Calculated properties

* Sn2Te5 (C2/m): HSE06 + spin-orbit coupling undoped conductivity-to-relaxation-time ratio in the third most conductive principal direction at 300 K 0.00089 ×10¹⁸ per Ω m s, undoped conductivity-to-relaxation-time ratio in the third most conductive principal direction at 600 K 0.053 ×10¹⁸ per Ω m s, undoped conductivity-to-relaxation-time ratio in the third most conductive principal direction at 900 K 0.30 ×10¹⁸ per Ω m s
* altaite (PbTe): HSE06 + spin-orbit coupling intrinsic electrical conductivity divided by the relaxation time at 300 K 0.045 ×10¹⁸ per Ω m s, intrinsic electrical conductivity divided by the relaxation time at 600 K 0.91 ×10¹⁸ per Ω m s, intrinsic electrical conductivity divided by the relaxation time at 900 K 3.6 ×10¹⁸ per Ω m s
* Ag3BO3 (R-3c): r2SCAN + spin-orbit coupling (remark: The undoped crystal's own electrons and holes change the coefficient by 10 μV/K or more up to 10¹⁸ per cm³ at 900 K, and the second set's often at heavier doping and lower temperature too. Those values hang on the gap, and on giving electrons and holes the same relaxation time. r2SCAN usually makes a gap too narrow. HSE06 gives these bands a gap of 2.20 eV) intrinsic electrical conductivity divided by the relaxation time at 900 K 0.0096 ×10¹⁸ per Ω m s
* BiSe2 (C2/m): r2SCAN + spin-orbit coupling (remark: The undoped crystal's own electrons and holes change the coefficient by 10 μV/K or more up to 10¹⁸ per cm³ at 600 K and up to 10¹⁹ at 900 K, and the second set's often at heavier doping and lower temperature too. Those values hang on the gap, and on giving electrons and holes the same relaxation time. r2SCAN usually makes a gap too narrow. HSE06 gives these bands a gap of 0.99 eV) intrinsic electrical conductivity divided by the relaxation time at 600 K 0.0061 ×10¹⁸ per Ω m s, intrinsic electrical conductivity divided by the relaxation time at 900 K 0.13 ×10¹⁸ per Ω m s
* Cu2CdGeTe2S2 (C2): HSE06 + spin-orbit coupling σ/τ in the direction of maximum conductivity at zero doping and T = 600 K 0.00026 ×10¹⁸ per Ω m s, σ/τ in the direction of maximum conductivity at zero doping and T = 900 K 0.011 ×10¹⁸ per Ω m s, σ2/τ (undoped, 600 K) 0.00024 ×10¹⁸ per Ω m s, σ2/τ (undoped, 900 K) 0.011 ×10¹⁸ per Ω m s, undoped conductivity-to-relaxation-time ratio in the third most conductive principal direction at 600 K 0.00020 ×10¹⁸ per Ω m s, undoped conductivity-to-relaxation-time ratio in the third most conductive principal direction at 900 K 0.010 ×10¹⁸ per Ω m s
* CaSnSeS (Pmm2): r2SCAN + spin-orbit coupling (remark: The undoped crystal's own electrons and holes change the coefficient by 10 μV/K or more up to 10¹⁸ per cm³ at 300 K, up to 10¹⁹ at 600 K and up to 10¹⁹ at 900 K, and the second set's often at heavier doping and lower temperature too. Those values hang on the gap, and on giving electrons and holes the same relaxation time. r2SCAN usually makes a gap too narrow. HSE06 gives these bands a gap of 0.13 eV) ratio of a-axis electrical conductivity to relaxation time at 300 K without doping 0.35 ×10¹⁸ per Ω m s, ratio of a-axis electrical conductivity to relaxation time at 600 K without doping 1.1 ×10¹⁸ per Ω m s, ratio of a-axis electrical conductivity to relaxation time at 900 K without doping 2.4 ×10¹⁸ per Ω m s, undoped conductivity σ along lattice vector b divided by scattering time τ at 300 K 0.45 ×10¹⁸ per Ω m s, undoped conductivity σ along lattice vector b divided by scattering time τ at 600 K 1.5 ×10¹⁸ per Ω m s, undoped conductivity σ along lattice vector b divided by scattering time τ at 900 K 3.1 ×10¹⁸ per Ω m s
* Sr2C3 (Fdd2): r2SCAN + spin-orbit coupling (remark: The undoped crystal's own electrons and holes change the coefficient by 10 μV/K or more up to 10¹⁸ per cm³ at 900 K, and the second set's often at heavier doping and lower temperature too. Those values hang on the gap, and on giving electrons and holes the same relaxation time. r2SCAN usually makes a gap too narrow. HSE06 gives these bands a gap of 1.70 eV) ratio of a-axis electrical conductivity to relaxation time at 900 K without doping 0.0026 ×10¹⁸ per Ω m s, undoped conductivity σ along lattice vector b divided by scattering time τ at 900 K 0.0019 ×10¹⁸ per Ω m s, σcc/τ at zero doping and T = 900 K 0.0059 ×10¹⁸ per Ω m s
* Ba2YInTe5 (Cmc21): HSE06 + spin-orbit coupling ratio of a-axis electrical conductivity to relaxation time at 600 K without doping 8.5e-05 ×10¹⁸ per Ω m s, ratio of a-axis electrical conductivity to relaxation time at 900 K without doping 0.0070 ×10¹⁸ per Ω m s, undoped conductivity σ along lattice vector b divided by scattering time τ at 600 K 2.6e-05 ×10¹⁸ per Ω m s, undoped conductivity σ along lattice vector b divided by scattering time τ at 900 K 0.0017 ×10¹⁸ per Ω m s, σcc/τ at zero doping and T = 600 K 5.1e-05 ×10¹⁸ per Ω m s, σcc/τ at zero doping and T = 900 K 0.0039 ×10¹⁸ per Ω m s